{"compound": "ZrVF6", "space_group": "Fm-3m", "method": "r²SCAN+rVV10", "ρ [g/cc]": 3.18, "ΔE vs. competing phases [meV per atom]": 32, "cohesive energy [eV atom⁻¹]": 5.70}
{"compound": "V2OF5", "space_group": "Ima2", "method": "r²SCAN+U", "ρ [g/cc]": 2.60, "ΔE vs. competing phases [meV per atom]": 36}
{"compound": "Nb3B8", "space_group": "Fmmm", "method": "PBE", "ρ [g/cc]": 5.67, "ΔE vs. competing phases [meV per atom]": 33, "cohesive energy [eV atom⁻¹]": 7.02, "D(EF) [per eV per atom]": 0.22}
{"compound": "LaPt", "space_group": "Fm-3m", "method": "PBE", "ρ [g/cc]": 10.14, "ΔE vs. competing phases [meV per atom]": 33, "cohesive energy [eV atom⁻¹]": 6.02, "D(EF) [per eV per atom]": 0.55}
{"compound": "AlH2Cl", "space_group": "C2/m", "method": "r²SCAN+D4", "ρ [g/cc]": 1.28, "ΔE vs. competing phases [meV per atom]": 170}
{"compound": "Bi8B27O36F9", "space_group": "P1", "method": "r²SCAN+rVV10", "ρ [g/cc]": 4.22, "ΔE vs. competing phases [meV per atom]": 50, "cohesive energy [eV atom⁻¹]": 6.10}
{"compound": "BaSrS4", "space_group": "C2/m", "method": "r²SCAN+rVV10", "ρ [g/cc]": 3.51, "ΔE vs. competing phases [meV per atom]": 124, "cohesive energy [eV atom⁻¹]": 4.33}
{"compound": "NaAgO", "space_group": "I4/mmm", "method": "r2SCAN", "ρ [g/cc]": 4.77, "ΔE vs. competing phases [meV per atom]": -37, "cohesive energy [eV atom⁻¹]": 3.17}